When the R-3m AgScO2 (0001)/P63mc GaN (0001)A interface is calculated with r²SCAN+rVV10 with HSE06 band edges, the ΔE_v (AgScO2 relative to GaN) is 1.56 eV and the ΔE_c (AgScO2 relative to GaN) is 1.88 eV.

When R-3 MgTiO3(10-14) on F-43m LiAlGe(110) is calculated with r²SCAN+rVV10 with HSE06 band edges, the ΔE_v (MgTiO3 relative to LiAlGe) is -4.69 eV and the ΔE_c (MgTiO3 relative to LiAlGe) is 0.247 eV.

We ran r²SCAN+rVV10 with HSE06 band edges on R-3m Bi2Se3(0001) on Pnma Bi2S3(100) and found that its ΔE_v (Bi2Se3 relative to Bi2S3) is 0.269 eV and its ΔE_c (Bi2Se3 relative to Bi2S3) is -1.14 eV.

We ran r²SCAN+rVV10 with HSE06 band edges on the I-42m Cu2HgSiTe4 (001)/Fm-3m NiO (100) interface and found that its ΔE_v (Cu2HgSiTe4 relative to NiO) is 1.75 eV and its ΔE_c (Cu2HgSiTe4 relative to NiO) is -2.19 eV.

We ran r²SCAN+rVV10 with HSE06 band edges on the P4mm BaTiO3 (110)/Cmce BaB2Se6 (001) interface and found that its ΔE_v (BaTiO3 relative to BaB2Se6) is -2.05 eV and its ΔE_c (BaTiO3 relative to BaB2Se6) is -1.36 eV.

We ran r²SCAN+rVV10 with HSE06 band edges on the R-3m SnSb2Te4 (0001)/P63/mmc WSe2 (0001) interface and found that its ΔE_v (SnSb2Te4 relative to WSe2) is 0.288 eV and its ΔE_c (SnSb2Te4 relative to WSe2) is -0.910 eV.

We ran r²SCAN+rVV10 with HSE06 band edges on R-3m RbHoS2(10-14) on Pnma BaCu2S2(001) (remark: 4f levels left out) and found that its ΔE_v (RbHoS2 relative to BaCu2S2) is -1.51 eV and its ΔE_c (RbHoS2 relative to BaCu2S2) is -0.386 eV.

We ran r²SCAN+rVV10 with HSE06 band edges on the P-4m2 AlGaAs2 (100) [zincblende (110)]/Pbam Ca2SnO4 (101) interface and found that its ΔE_v (AlGaAs2 relative to Ca2SnO4) is 2.81 eV and its ΔE_c (AlGaAs2 relative to Ca2SnO4) is 0.0903 eV.

We ran r²SCAN+rVV10 with HSE06 band edges on the I-42m Zr3GeO8 (001)/F-43m BAs (110) interface and found that its ΔE_v (Zr3GeO8 relative to BAs) is -3.98 eV and its ΔE_c (Zr3GeO8 relative to BAs) is -0.0238 eV.

We ran r²SCAN+rVV10 with HSE06 band edges on Cmcm Gd3NbO7(111) on P-3m1 Cs2PtC2(10-10) (remark: 4f levels left out) and found that its ΔE_v (Gd3NbO7 relative to Cs2PtC2) is -1.98 eV and its ΔE_c (Gd3NbO7 relative to Cs2PtC2) is 0.763 eV.

When the P63/m AcCl3 (11-20)/P42/mnm SnO2 (100) interface is calculated with r²SCAN+rVV10 with HSE06 band edges, the ΔE_v (AcCl3 relative to SnO2) is 0.354 eV and the ΔE_c (AcCl3 relative to SnO2) is 3.78 eV.

We ran r²SCAN+rVV10 with HSE06 band edges on the Fm-3m LiBr (100)/C2/m Ga2O3 (100) interface and found that its ΔE_v (LiBr relative to Ga2O3) is 1.09 eV and its ΔE_c (LiBr relative to Ga2O3) is 3.06 eV.

We ran r²SCAN+rVV10 with HSE06 band edges on the R-3m CuInO2 (11-20)/P-4m2 InGaP2 (100) [zincblende (110)] interface and found that its ΔE_v (CuInO2 relative to InGaP2) is -0.450 eV and its ΔE_c (CuInO2 relative to InGaP2) is -0.544 eV.

We ran r²SCAN+rVV10 with HSE06 band edges on the Fm-3m CsF (100)/Pm-3m CsPbBr3 (100) interface and found that its ΔE_v (CsF relative to CsPbBr3) is -4.09 eV and its ΔE_c (CsF relative to CsPbBr3) is 2.23 eV.

We ran r²SCAN+rVV10 with HSE06 band edges on the P42/nmc ZrO2 (001)/P3121 Te (10-10) interface and found that its ΔE_v (ZrO2 relative to Te) is -3.48 eV and its ΔE_c (ZrO2 relative to Te) is 1.80 eV.

When the P-6m2 InSe (0001)/Fm-3m PbS (100) interface, fit 2 is calculated with r²SCAN+rVV10 with HSE06 band edges, the ΔE_v (InSe relative to PbS) is -1.12 eV and the ΔE_c (InSe relative to PbS) is -0.461 eV.

When the P-3m1 CaI2 (0001)/P-3m1 ZrSe2 (0001) interface is calculated with r²SCAN+rVV10 with HSE06 band edges, the ΔE_v (CaI2 relative to ZrSe2) is -0.903 eV and the ΔE_c (CaI2 relative to ZrSe2) is 2.53 eV.

We ran r²SCAN+rVV10 with HSE06 band edges on the Pnnm PtO2 (100)/F-43m GaAs (110) interface and found that its ΔE_v (PtO2 relative to GaAs) is -1.12 eV and its ΔE_c (PtO2 relative to GaAs) is -0.315 eV.

When the Pnma CaTiO3 (001)/Fm-3m K2Se (110) interface is calculated with r²SCAN+rVV10 with HSE06 band edges, the ΔE_v (CaTiO3 relative to K2Se) is -1.63 eV and the ΔE_c (CaTiO3 relative to K2Se) is -0.664 eV.

When the P4/nmm LaCuOSe (100)/P4/nmm PbBrF (001) interface is calculated with r²SCAN+rVV10 with HSE06 band edges, the ΔE_v (LaCuOSe relative to PbBrF) is 2.50 eV and the ΔE_c (LaCuOSe relative to PbBrF) is 1.86 eV.

When the Ibam SiS2 (010)/P4mm BaTiO3 (100) interface is calculated with r²SCAN+rVV10 with HSE06 band edges, the ΔE_v (SiS2 relative to BaTiO3) is -0.516 eV and the ΔE_c (SiS2 relative to BaTiO3) is 0.0762 eV.

We ran r²SCAN+rVV10 with HSE06 band edges on P-4m2 AlGaAs2(112) [zincblende (110)] on F-43m BP(110) and found that its ΔE_v (AlGaAs2 relative to BP) is -0.301 eV and its ΔE_c (AlGaAs2 relative to BP) is -0.501 eV.

We ran r²SCAN+rVV10 with HSE06 band edges on the F-43m TiPtGe (100)/I41/amd BaCu2O2 (001) interface and found that its ΔE_v (TiPtGe relative to BaCu2O2) is 1.99 eV and its ΔE_c (TiPtGe relative to BaCu2O2) is 0.908 eV.

When the P63/mmc WSe2 (0001)/Fd-3m Ag2MoO4 (111) interface is calculated with r²SCAN+rVV10 with HSE06 band edges, the ΔE_v (WSe2 relative to Ag2MoO4) is 0.0549 eV and the ΔE_c (WSe2 relative to Ag2MoO4) is -2.03 eV.